At the SevenNet-0+D3(BJ) (machine-learned potential) level, InS (R3m) shows a K0 of 36 GPa.